{"compound": "(11-20)-oriented ordered MnCoSi0.5Ge0.5 surface", "space_group": "#187", "system": "thickness t = 4.0 Å", "method": "DFT-r2SCAN", "magnetic moment [μB per atom]": 1.6}
{"compound": "Bi2ZnLa6", "space_group": "#189", "method": "PET-OMat-S (machine-learned potential)", "remark": "without LO-TO splitting", "highest zone-center phonon [cm⁻¹]": 167}
{"compound": "PoSbBr", "space_group": "#156", "system": "two-dimensional crystal, layer count 3", "method": "HSE06+D3(BJ)", "theoretical band gap [eV]": 0.0}
{"compound": "PdRu4Si5", "space_group": "#123", "method": "DFT-r2SCAN", "lattice constant a [Å]": 2.918, "lattice constant c [Å]": 14.89, "density [g/cm³]": 8.526, "mean distance to the nearest neighbour [Å]": 2.533, "shortest distance between two atoms [Å]": 2.521}